Within r2SCAN, Sn$_4$O$_7$ (P4$_2$/m) is found to have a volume of 13 A^3/atom. Within r2SCAN, β-HgS (F-43m) is found to have a rigidity modulus of 15 GPa and a Young's modulus E of 40 GPa.